Computed values

formula & symmetry & system & method & smallest-magnitude principal value of the ¹³C hyperfine tensor [MHz] & principal ¹³C hyperfine coupling constant of intermediate magnitude [MHz] & A(¹³C) principal value (largest in magnitude) [MHz] & core contribution to A_iso(¹³C) [MHz] \\
\hline
4H-SiC & P63mc & interstitial Fe, 4H polytype, charge -1, spin 1/2, about C1 symmetry, nucleus: C with 4 Si at 1.79 to 1.98 Å and 1 Fe at 2.00 Å, 2.0 Å from the atom with the most spin & HSE & -3.17 & -7.79 & -11.9 & -2.65 \\
carbon (C) & Fd-3m & single vacancy, charge -1, spin 3/2, about Td symmetry, nucleus: C with 3 C at 1.50 Å, with the most spin, mean of 4 alike & HSE & 73.6 & 73.6 & 136 & -23.3 \\